First-principles data

Task: estimate the r2SCAN+rVV10 result for an N atom (bonded to 2 C and Si) of intact adsorbed SiH(NMe2)3 on unpassivated germanium (100) in the p(2×2) tilted-dimer structure (adsorbed at a surface density of 0.78 × 10¹⁴ per cm²).
Answer: d_N-C 1.45 angstrom, d_N-Si 1.70 angstrom and vertical distance above the highest heavy atom of the adsorbate-free surface 3.7 angstrom

Task: estimate the ωB97M-V/SMD//B3LYP-D4 result for the attack of F⁻(aq) that cleaves the Sn–O linkage in SnF3–OSi(OH)3 (a molecular model of tin silicate) (3 added explicit waters, c(etchant) = 1 mol/L, via initial addition of the new group to the metal) (remark: this method missed its lab check; no saddle was found, so a constrained structure stands in for it; includes the metal's uptake of water; the metal may hold too few waters; forms with a further bridge, which can be much lower, were left out).
Answer: ΔG(TS3, Sn–O cleavage) vs. separated reactants at 25 °C -97.5 kJ/mol

Task: estimate the r2SCAN+rVV10 result for the etch step *Al + *NH2 + HCl(g) → *Al-Cl + NH3(g) (HCl turning NH2 into NH3; once the site has reacted with 1 HCl) on AlN(10-10), with one F on each top Al and one H on each top N (0.93 nm² cell) (remark: includes the relief of any strain from the step before).
Answer: Al-Cl distance in the product between the atoms that were meant to bond 3.85 Å

Q: What does rev-vdW-DF2//r2SCAN+rVV10 give for the reaction O-H* + O-SiH(NMe2)2* → (O)2SiH(NMe2)* + HNMe2 (later ligand exchange; following O-H* + SiH(NMe2)3 → O-SiH(NMe2)2* + HNMe2; the grafted Si is bonded to one O of the surface) on α-Al2O3(0001), hydroxylated, 15.3 bridging OH groups/nm² (lateral cell area of 1.37 nm²) (remark: r2SCAN+rVV10 missed its lab check on barriers; a higher saddle may lie on the way; a lower path may exist; other bonds change too; the by-product is still bonded)?
A: The reverse reaction barrier relative to the adsorbed product state is 0.55 eV.

Q: What does r2SCAN+rVV10 give for initially clean anatase TiO2(001) after adsorption of 10.9 HCl/nm² (A = 1.28 nm² per surface cell) (remark: a rebuilt layer, which a real surface needn't reach; from a provisional projection; the starting surface has a lower form)?
A: The average ICOHP of the intact Ti–O back bonds before surface modification (lifted surface Ti bonded to 4 added Cl) is -5.30 eV and the mean post-modification ICOHP of the unbroken back bonds to oxygen for a lifted surface titanium atom bonded to 4 of the added chlorine atoms is -2.59 eV.

Q: What does DFT (r2SCAN) give for the As vacancy at the As core of the perfect 60° dislocation in GaAs in F-43m (Burgers vector 1/2⟨110⟩, line along ⟨110⟩, glide plane (111), core structure: glide set, with a 5/7 ring and a single period, one defect per 16.0 Å of line) (remark: this method missed its lab check in Si; includes the potential of a charged line, which depends on the cell)?
A: The defect–dislocation interaction energy, attraction counted as positive, Fermi energy 0.16 eV above the valence band edge is 2.37 eV and the defect–dislocation interaction energy, attraction counted as positive, Fermi energy 0.72 eV above the valence band edge is 2.80 eV.

Q: What does ωB97M-V//ωB97X-D3(BJ) give for the gas-phase dissociative ionization e⁻ + Y(allyl)3 → Y(allyl)2 + allyl⁺ + 2 e⁻ (remark: not checked against measurements)?
A: The reaction threshold energy from thermochemistry at 0 K is 11.25 eV.

Q: What does G0W0@ωB97X-D3(BJ)//ωB97X-D3(BJ) give for gaseous W(CO)2(PH3) (name: dicarbonyl(phosphine)tungsten) (remark: not checked against measurements)?
A: The ionisation energy of occupied level 7, counted from the highest, degenerate levels grouped is 13.6 eV, the ionisation energy of occupied level 8, counted from the highest, degenerate levels grouped is 13.9 eV, the ionisation energy of occupied level 9, counted from the highest, degenerate levels grouped is 14.1 eV, the ionisation energy of occupied level 10, counted from the highest, degenerate levels grouped is 14.2 eV, the ionisation energy of occupied level 11, counted from the highest, degenerate levels grouped is 14.6 eV and the ionisation energy of occupied level 12, counted from the highest, degenerate levels grouped is 17.1 eV.